Calculated properties

crystal & space group & system & functional & remark & result \\
\hline
TiSiO4 (titanium orthosilicate) & I-4 & - & rigid-ion Morse (force field) & without LO-TO splitting & top optical phonon 1057 cm-1 \\
MnWF6 & R-3 & - & GGA-PBEsol & - & energy of formation -2.3 eV/atom \\
BBr3 & P63/m & at 4 GPa & r²SCAN+D3(BJ) & - & lowest optical phonon at the zone centre (negative if imaginary) 53.71 cm⁻¹ \\
Cu2PbSe2SiTe2 & C2 & - & DSH & - & calculated smallest direct gap 1.770 eV \\
Dion–Jacobson layered perovskite CsNb3O10Sr2 & - & - & GGA-PBEsol & - & lowest optical phonon at the zone centre (negative if imaginary) -70.03 cm⁻¹; mean electronic relative permittivity 4.699; long-wavelength refractive index (mean over directions) 2.168; birefringence (extraordinary less ordinary index) -0.165 \\
GeN8Sn3Zn4 & P1 & - & PET-OMat-S+D3(BJ) (machine-learned potential) & - & volume 13 Å³/atom \\
CaTiPd2 intermetallic & P4/mmm & - & HSE06 hybrid DFT & - & density of states within about 0.2 eV of the Fermi level 0.550 states/eV per atom \\
lithium cobalt gallium oxide (LiCo2GaO4) & I-42m & - & HSE06 hybrid DFT & not the ground state & lowest optical phonon at the zone centre (negative if imaginary) 174.1 cm⁻¹ \\
Ta2PtAl3 intermetallic & R-3m & - & PET-MAD-S 1.6 (machine-learned potential) & - & elastic constant C44 106.3 GPa; Poisson's ratio (Hill average) 0.241; longitudinal speed of sound in a polycrystal 5.377 km/s; transverse speed of sound in a polycrystal 3.141 km/s; elastic Debye temperature 416.6 K \\
Al2As3Ga2P & Pmm2 & - & r2SCAN meta-GGA & without LO-TO splitting & top optical phonon 423 cm-1 \\
cadmium nitride (CdN6) & C2 & uniaxially strained by -1.2% along [100] & r2SCAN meta-GGA & - & volume 14 Å³/atom \\
Au2Cd3 intermetallic & R-3m & - & r2SCAN meta-GGA & - & energy of formation -0.1 eV/atom \\
GeLi2Se4Sn & Cm & - & SevenNet-l3i5 (machine-learned potential) & - & volume 26 Å³/atom \\
cadmium mercury selenide (Cd5HgSe6) & P3m1 & - & PET-MAD-S 1.6 (machine-learned potential) & - & energy of formation -0.7 eV/atom \\
Cu4MnSe4 & I-42m & at 8 GPa & r2SCAN meta-GGA & - & lowest optical phonon at the zone centre (negative if imaginary) 57.70 cm⁻¹ \\
silver copper titanium telluride (Ag2Cu2TiTe4) & I-42m & ε_biax = +1.5% in the (001) plane & PET-MAD-S 1.6 (machine-learned potential) & - & lowest optical phonon at the zone centre (negative if imaginary) 45.57 cm⁻¹ \\